[ωB97M-V//ωB97X-D3(BJ)] gas-phase dissociative electron attachment e⁻ + Cr(acac)2 → Cr(acac) + acac⁻, acac: acetylacetonato (remark: not checked against measurements): thermochemical threshold energy at 0 K = 2.67 eV
[CCSD(T)//PBE0-D3(BJ)] gas-phase reaction SnCl2(OMe2) → SnCl2 + Me2O (remark: not checked against measurements): bond dissociation enthalpy at 298 K = 71.9 kJ/mol
[transition-state theory on r²SCAN+rVV10] clean Ru(0001), reaction Ru(tmm)(CO)3 → C7H5O3Ru* + H* (by C-H scission; Ru(tmm)(CO)3 = tricarbonyl(trimethylenemethane)ruthenium) at a full inhibitor layer of N,N-dimethylaniline (bound by PhNMe2 → C8H10N* + ½ H2; 1.9 per nm²), 10 Pa gas pressure, 1.57 nm² cell (remark: not checked against measurements; the inhibitors move aside, over an unknown barrier; with estimated vibrations): log10 of the prefactor of the reaction from the adsorbed state in s⁻¹ (250 °C) = 12.5, log10 of the rate constant of the reaction from the adsorbed state in s⁻¹ (250 °C) = -2.9
[r²SCAN+rVV10] amorphous Ta2O5 surface with an OH density of 4.7 nm⁻², reaction O-H* + AlMe2(OiPr) → O-AlMe(OiPr)* + CH4 (first ligand exchange), periodic surface cell, 1.27 nm² (remark: one patch of a glass that a learned potential made): zero-point correction to the adsorption energy before reaction = 0.02 eV, zero-point correction to the reaction energy (from the separated reactants to the separated products) = 0.00 eV
[optB88-vdW//rev-vdW-DF2] an adlayer of AlCl on Rh(111), 1.01 nm² cell (remark: not checked against measurements; lies above a mixture of thinner and denser layers in rev-vdW-DF2): mean adsorption energy per adsorbate (negative if bound) (3.0 per nm²) = -3.37 eV, mean adsorption energy per adsorbate (negative if bound) (4.0 per nm²) = -3.40 eV, mean adsorption energy per adsorbate (negative if bound) (5.0 per nm²) = -3.40 eV, mean adsorption energy per adsorbate (negative if bound) (7.0 per nm²) = -3.50 eV
[HSE06] O vacancy filled by one H in amorphous In-Ga-Zn oxide, In:Ga:Zn atomic ratio 3:2:1, mean over 4 sites with 2 In + 1 Ga + 1 Zn around the site (remark: a learned potential made the glass; not checked against measurements; in r2SCAN it would probably ionise first at some sites): lowest single-hop barrier (charge +1, from H on metal to a hydroxyl) = 1.77 eV
[PBEsol ΔSCF on r²SCAN+rVV10 geometries] β-Si3N4(0001) with 6.0 NH2 and 6.0 NH per nm², Hf atom (in C6H18HfN3; bonded to 3 N, and to 2 N of the surface) of the adsorbed product of the step N-H* + HfCp(NMe2)3 → N-Hf(NMe2)3* + CpH, coverage 0.67 per nm² (remark: its lab check passed, but had no case like this; its calibration, in a metal, may not carry over; the product may have lower forms; less sure for a transition metal in a compound): core-level Hf 4f7/2 binding energy (from the vacuum level of the adsorbate-free surface, calibrated to one measured line) = 18.85 eV
[HSE06 on r²SCAN+rVV10 geometries] (001)-stacked superlattice of MgO and BeO, both in the sodium chloride structure, 7:1 cation layers per repeat, no external stress (remark: not checked against measurements): energy relative to 0.875 rock-salt MgO + 0.125 wurtzite BeO = 148.3 meV per formula unit